Computed values

clean C54 TiSi2(001) surface, surface Ti atom (bonded to 8 Si, and to Cl of the adsorbate; 0.1 Å above the adsorbate-free surface's top heavy atom) beside reacted ClF3 (split into Cl (on Ti) and 3 × F (on Ti)), coverage 0.64 × 10¹⁴ cm⁻² / RPBE ΔSCF on r2SCAN+rVV10 geometries (remark: its lab check passed, but had no case like this; the thin slab distorts; the surface is metastable, as it has a lower form; other products may be lower) / binding energy offset of the titanium 2p3/2 photoemission peak from the substrate's own peak: 0.89 eV
the second transition state in the aqueous cleavage of the Si-Si bond of SiH3-SiH3 (a cluster model of silicon) by OH⁻ with N(CH3)4⁺, 3 further explicit waters, etchant at 1 mol/L, its parts already together, associative path; at this point: Si-Si breaks / ωB97M-V/SMD//B3LYP-D4 / Si(central)–Si(leaving) Wiberg index: 0.61 / intrinsic atomic orbital partial charge on the central silicon atom: 0.77 e / leaving-silicon IAO charge: -0.02 e
60°-aligned WSe2 (bottom)/MoSe2 (top) heterobilayer with stacking order AbA-CbC, registry given from bottom to top, anions as capital letters, strained to the same lattice parameter, out-of-plane external E-field D/ε0, upward taken as positive, nuclei clamped / LDA (remark: not checked against measurements) / calculated E_CBM − E_VBM at -2 V/nm: 1.194 eV / calculated E_CBM − E_VBM at -1 V/nm: 1.264 eV / calculated E_CBM − E_VBM at -0.4 V/nm: 1.293 eV / calculated E_CBM − E_VBM at 0 V/nm: 1.303 eV / calculated E_CBM − E_VBM at 0.4 V/nm: 1.312 eV / calculated E_CBM − E_VBM at 1 V/nm: 1.322 eV
CHCCHCO surface species on a CoSi2(111) slab with silicon termination / r2SCAN+rVV10//rev-vdW-DF2 (remark: the same calculation in rev-vdW-DF2 missed its lab check) / E_ad (negative = bound): -3.57 eV / energy of formation from CH4(g), H2O(g) and H2(g): 5.92 eV
aqueous Si(GeH3)2F-GeH3 + OH⁻ reaction (Si–Ge cleavage, SiGe cluster model), 1 M etchant, 3 more waters treated explicitly, associative channel / ωB97M-V/C-PCM//B3LYP-D4 (remark: this method missed its lab check) / free energy of the pre-reaction complex with respect to the isolated reactants at 25 °C: 28.5 kJ/mol / free energy of TS1 with respect to the isolated reactants at 25 °C (Si–O formation with 2 H transfers): 27.3 kJ/mol / ΔG of the first intermediate (adduct) vs. separated reactants at 25 °C: -35.2 kJ/mol / second-intermediate free energy referenced to the free reactants (bond broken, entering group bonded to the centre, 25 °C): -31.5 kJ/mol / ΔG(TS3, H transfer) vs. separated reactants at 25 °C: -21.8 kJ/mol / ΔG of the product complex vs. separated reactants (25 °C): -97.6 kJ/mol
pristine (100) surface of TiN, reaction [C4H7O]* + Mo(cht)(CO)3 → [C4H7O]Mo(cht)(CO)2* + CO (Mo(cht)(CO)3 = tricarbonyl(cycloheptatriene)molybdenum) at a full inhibitor layer of butanal (bound by butanal → C4H7O* + ½ H2; 5.6 per nm²), less one molecule per cell,, surface cell area 1.78 nm² / rev-vdW-DF2//r2SCAN+rVV10 (remark: not checked against measurements; a spectator ligand has slipped on or left its metal; from a constrained structure, not a true saddle) / apparent barrier (transition state vs. separated reactants): 1.65 eV
ZrO2 (space group P42/nmc), tetragonal structure, in shear on (010) along [001], other stresses relaxed / RPBE (remark: the crystal gave way at the first strain) / Cauchy shear stress at 0.35% shear strain: -0.07 GPa
amorphous In-Ga-Zn-O (In:Ga:Zn = 10:1:1), O atom (neighbours Ga at 1.84 Å (which has 4 O), In at 2.08 Å (5 O), In at 2.13 Å (5 O)), melt-quench model no. 1, without defects, 1 eV smearing, energy calibration from the experimental ZnO peak position / r2SCAN with half a core hole (remark: not checked against measurements; a learned potential made the glass) / peak absorption cross section at the oxygen K edge (1st peak out of 2): 1.08 Mb / absolute height of the 2nd of 2 peaks in the oxygen K-edge absorption spectrum: 0.78 Mb